DFT results

compound & symmetry & case & theory & remark & result \\
\hline
CrZrCN & R3m & neutral H_{i}, 28-atom supercell, referenced to the pure elements & HSE06 & not the ground state; doubtful: it includes the strain energy of another functional's geometry & defect formation energy 0.53 eV \\
Hf3TiNbN5 & R3m & - & PBEsol & doubtful & average DOS within approximately ±0.4 eV of the Fermi level 0.367 states/eV per atom \\
(1 1 0)-oriented CsPSSe2 surface & Immm & slab thickness = 22.7 Å & HISS & - & calculated energy gap 2.89 eV \\
Nb3Au2 & I4/mmm & Sb_{Au}, 1/10 substitution & r2SCAN & - & unit-cell parameter a 3.415 angstrom; c lattice constant 15.36 angstrom; mean dopant-site bond length (CN = 14) 3.094 angstrom; per-atom volume change ΔV/V0 1.252 % \\
Ti5Rh4Pd & P4/mmm & - & r2SCAN & - & unit-cell parameter a 2.934 angstrom; c lattice constant 17.30 angstrom \\
(1 0 0)-oriented Cs2UO4 surface & I4/mmm & slab thickness = 8.7 Å & HSE06 & - & ⟨dNN⟩ 2.302 angstrom; film thickness measured between the outermost atomic centers 6.819 angstrom; minimum nearest-neighbour distance 1.832 angstrom \\
V3Si & C2 & - & mBEEF & - & average DOS within approximately ±0.4 eV of the Fermi level 0.847 states/eV per atom \\
(0 0 1)-oriented MnIr4 surface & I4/m & slab thickness = 5.7 Å & r2SCAN & not the ground state & calculated energy gap 0.00 eV \\
Ni5Ga6 & Immm & - & SevenNet-0 (machine-learned potential) & - & bulk modulus B 143 GPa \\
ordered CoGa0.75Al0.25 & P4/mmm & - & PBEsol & - & lowest optical-branch frequency at the BZ center (negative for an imaginary mode) 104.0 cm^-1 \\
Ag2GeTe3 & Imm2 & - & SevenNet-0 (machine-learned potential) & - & E_form -0.11 eV per atom \\
La2Au4Ga3Sb & P-4m2 & - & r2SCAN & - & average DOS within approximately ±0.4 eV of the Fermi level 0.456 states/eV per atom \\